Computed values

Al$_{2}$CS [I$\bar{4}$2d] | hybrid DFT (HSE06) | computed least direct gap: 2.52 eV | density: 2.68 g/cm³
bixbyite indium sesquioxide [Ia$\bar{3}$] | hybrid DFT (HSE06) | computed least direct gap: 2.60 eV [experiment: band gap 2.8 eV (cubic)]